Calculated properties

YRh₅ (space group P6/mmm, no. 191); r2SCAN meta-GGA; G-modulus 81.2 GPa; E 214 GPa; Poisson ratio (ν) 0.32; ρ 10 g/cm^3; inverse volume compressibility 197 GPa; elastic anisotropy index Aᵁ 0.18
Er(OH)₂Cl (space group P2₁/m, no. 11); HSE06 hybrid DFT (remark: 4f levels left out); calculated direct band gap 6.25 eV
CuOsF₆ (space group P1̄, no. 2); r2SCAN+U; atomic volume 12.6 A^3/atom
BaIn₂Sn₂ (space group I4/mmm, no. 139); r2SCAN meta-GGA; size of the In NMR quadrupolar coupling C_Q 120 MHz; In NQR frequency ν_NQR (highest line) 20.0 MHz; zz component of the Sn electric-field-gradient tensor in its principal axis system -15.3 ×10²¹ V/m²; EFG asymmetry parameter η at the Sn site 0.00
MnGeTeO₆ (space group P3̄1c, no. 163); r2SCAN+U; in-plane (ab) electron effective mass 0.34 m_e; m_e* along c 0.48 m_e
Li₄Mg₂HgTl (space group P4̄m2, no. 115); r2SCAN meta-GGA; zz component of the Mg electric-field-gradient tensor in its principal axis system 0.08 ×10²¹ V/m²; EFG asymmetry parameter η at the Mg site 0.96; size of the Mg NMR quadrupolar coupling C_Q 0.404 MHz; Mg NQR frequency ν_NQR (highest line) 0.108 MHz
RbKRh₂O₄ (space group P6̄m2, no. 187); r2SCAN shifted to the HSE06 gap; direct absorption onset at α = 1 μm⁻¹ 3.57 eV; calculated absorption onset relative to the band gap 0.38 eV; direct absorption onset at α = 10 μm⁻¹ 3.68 eV; direct-transition absorption coefficient α(589 nm) 0.00 per μm; ideal solar cell efficiency for a 0.5 μm thick absorber with direct absorption only 0.9 %
hexagonal gadolinium disilicide; r2SCAN meta-GGA; ratio of absorption cross-section to particle volume for a small sphere suspended in water at wavelengths of 400 to 700 nm 14 μm²/μm³; ratio of absorption cross-section to particle volume for a small sphere suspended in water at wavelengths of 700 to 1350 nm 3.8 μm²/μm³